Computed values

| Formula | Symmetry | Functional | Result |
|---|---|---|---|
| Ca4MgNi3Si8O24 | C2 | r2SCAN+U | energy offset ΔE to the next same-spin valence band 0.00 eV |
| BaLaCuO2(BO3) | P4bm | DFT-r2SCAN | energy offset ΔE to the next same-spin valence band 0.75 eV |
| Li2CeCoO4 | I-42m | r2SCAN+U | energy offset ΔE to the next same-spin valence band 0.10 eV |
| Na2YNpTe4 | P2/m | r2SCAN+rVV10 | energy offset ΔE to the next same-spin valence band 0.11 eV |
| RbRhVCl6 | P312 | r2SCAN+U+rVV10 | energy offset ΔE to the next same-spin valence band 0.00 eV; absolute energy difference between the majority- and minority-spin VBMs 1.17 eV |
| SrV3O7 | Pnma | r2SCAN+U | energy offset ΔE to the next same-spin valence band 0.00 eV |
| CeBiFe2O6 | Pc | r2SCAN+U | energy offset ΔE to the next same-spin valence band 0.00 eV; absolute energy difference between the majority- and minority-spin VBMs 1.74 eV |
| CaAg3F6 | Cmmm | DFT-r2SCAN | energy offset ΔE to the next same-spin valence band 0.00 eV |
| Mn3SnO6 | Pc | r2SCAN+U | energy offset ΔE to the next same-spin valence band 0.41 eV |
| spinel Ni2GeO4 | - | r2SCAN+U | energy offset ΔE to the next same-spin valence band 0.03 eV |
| CaVSi2O6 | C2/c | r2SCAN+U | energy offset ΔE to the next same-spin valence band 0.00 eV |
| Cd2MnI6 | P-31m | r2SCAN+U+rVV10 | energy offset ΔE to the next same-spin valence band 0.00 eV |
| CeCr(BO3)2 | R-3 | r2SCAN+U | energy offset ΔE to the next same-spin valence band 1.53 eV; absolute energy difference between the majority- and minority-spin VBMs 2.59 eV |
| Tl3OsCl7 | Cm | r2SCAN+rVV10 | energy offset ΔE to the next same-spin valence band 0.38 eV |
| LiGe2MoO6 | C2/c | r2SCAN+U | energy offset ΔE to the next same-spin valence band 0.01 eV |
| CsCuPuTe3 | Cmcm | r2SCAN+rVV10 | energy offset ΔE to the next same-spin valence band 0.00 eV |